{"formula": "trigonal Mg2VO3", "sg": "P-3m1", "xc": "r2SCAN+U", "MFP above which phonons contribute half of κL at 300 K from the Boltzmann transport equation with r²SCAN+U [nm]": 27.5, "four-phonon contribution to the total scattering rate of heat-carrying phonons at 300 K (BTE, r2SCAN+U) [%]": 7.1}